TaWS2Se2 (space group P3m1), P substituting for S (next to 3 W), 25% P by rev-vdW-DF2 -> near-Fermi-level density of states (DOS, window half-width ≈ 0.4 eV) 0.269 states/eV per atom
Hf3Zr2N5 (space group #12) by DFT-r2SCAN -> near-Fermi-level density of states (DOS, window half-width ≈ 0.4 eV) 0.302 states/eV per atom
CoNiSi2 (space group #25) by DFT-PBEsol -> near-Fermi-level density of states (DOS, window half-width ≈ 0.4 eV) 0.399 states/eV per atom, degree of spin polarisation around EF -16.41 %, maximum local spin moment 0.281 μB
TaNbC2 (space group #164), Sb_Nb, 25% Sb by RPBE -> near-Fermi-level density of states (DOS, window half-width ≈ 0.4 eV) 0.365 states/eV per atom
molybdenum mononitride (space group #194), C_i^0, 32-atom cell by vdW-DF -> near-Fermi-level density of states (DOS, window half-width ≈ 0.4 eV) 0.372 states/eV per atom
Fe2Ni (space group #139), Cr_Fe, under -2% of biaxial strain in the (001) plane, 10% Cr by DFT-PBE (remark: doubtful) -> near-Fermi-level density of states (DOS, window half-width ≈ 0.4 eV) 0.887 states/eV per atom, degree of spin polarisation around EF -18.54 %, net magnetic moment of the simulation cell (spin only) 22.04 μB, maximum local spin moment 2.446 μB
Hf3Zr2C2N3 (space group #8), V_Hf^0 (site 3 of 3), 30-atom cell by DFT-r2SCAN -> near-Fermi-level density of states (DOS, window half-width ≈ 0.4 eV) 0.193 states/eV per atom
HfTa2C3 (space group #164), Ta_Hf^0, 24-atom cell by DFT-r2SCAN -> near-Fermi-level density of states (DOS, window half-width ≈ 0.4 eV) 0.286 states/eV per atom
WTaS3Se (space group P3m1), As substituting for Se, 1 in 4 by DFT (LDA) (remark: doubtful) -> near-Fermi-level density of states (DOS, window half-width ≈ 0.4 eV) 0.492 states/eV per atom
In2GaTe3 (space group #164), Sn_Ga, 1 in 4 by WC -> near-Fermi-level density of states (DOS, window half-width ≈ 0.4 eV) 0.465 states/eV per atom
HfZr2CN2 (space group #164), S_C, 1 in 4 by AM05 -> near-Fermi-level density of states (DOS, window half-width ≈ 0.4 eV) 0.295 states/eV per atom
BeCu3O4 (space group #156), N_O (site 1 of 4), 25% N by DFT-r2SCAN -> near-Fermi-level density of states (DOS, window half-width ≈ 0.4 eV) 0.586 states/eV per atom
WSiC2 (space group #156), In_W (site 2 of 2), 25% In by DFT-r2SCAN -> near-Fermi-level density of states (DOS, window half-width ≈ 0.4 eV) 0.275 states/eV per atom
V2NbC3 (space group #164), W_V, 12.5% W by DFT-PBEsol -> near-Fermi-level density of states (DOS, window half-width ≈ 0.4 eV) 0.493 states/eV per atom
WVS4 (space group #187), v_W^0, 24-atom cell by PBE+D3(BJ) -> near-Fermi-level density of states (DOS, window half-width ≈ 0.4 eV) 0.595 states/eV per atom, degree of spin polarisation around EF -6.23 %, net magnetic moment of the simulation cell (spin only) 2.837 μB, maximum local spin moment 0.577 μB
TiTaSi4 (space group #38), V_Si^0 (site 1 of 4), 30-atom cell by r2SCAN+D3(BJ) -> near-Fermi-level density of states (DOS, window half-width ≈ 0.4 eV) 0.287 states/eV per atom
hcp zinc metal (space group #194), Zn_i^0, 36-atom cell by DFT-PBE -> near-Fermi-level density of states (DOS, window half-width ≈ 0.4 eV) 0.229 states/eV per atom
Li2Mg3As2S (space group #123), Sb_As, 1 in 8 by AM05 -> near-Fermi-level density of states (DOS, window half-width ≈ 0.4 eV) 0.171 states/eV per atom
SnGeSi (space group #5) by vdW-DF-C09 -> near-Fermi-level density of states (DOS, window half-width ≈ 0.4 eV) 0.105 states/eV per atom
Mg2Hg (space group #62) by DFT-PBEsol -> near-Fermi-level density of states (DOS, window half-width ≈ 0.4 eV) 0.343 states/eV per atom
TiRuO4 (space group #113), N_O (next to 1 Ru and 2 Ti), 6.25% N by SCAN -> near-Fermi-level density of states (DOS, window half-width ≈ 0.4 eV) 0.481 states/eV per atom
Ga2NAs (space group #156) by vdW-DF2 -> near-Fermi-level density of states (DOS, window half-width ≈ 0.4 eV) 0.105 states/eV per atom
RbLaSi4 (space group #20) by DFT-PBEsol -> near-Fermi-level density of states (DOS, window half-width ≈ 0.4 eV) 0.280 states/eV per atom
TiMo3C2N2 (space group P-3m1), P substituting for C, 25% P by DFT (LDA) -> near-Fermi-level density of states (DOS, window half-width ≈ 0.4 eV) 0.374 states/eV per atom